When a surface Ta atom (bonded to 5 N, and to N of the adsorbate; 0.6 Å below the adsorbate-free surface's top heavy atom) beside intact adsorbed HNMe2 on distorted cubic TaN(100) without adsorbates (surface concentration Γ = 0.65 nm⁻²) is calculated with r²SCAN ΔSCF on r²SCAN+rVV10 geometries (remark: its lab check passed, but had no case like this; the thin slab distorts; the surface is metastable, as it has a lower form; the slab is probably too thin, so it may be 0.4 eV off), the Ta 4f7/2 core-level shift with respect to the substrate line is -0.11 eV, the initial-state part of BE(Ta 4f7/2) − BE(substrate Ta 4f7/2) is -0.21 eV and the core-hole screening contribution to the Ta 4f7/2 BE shift relative to the substrate signal is 0.10 eV.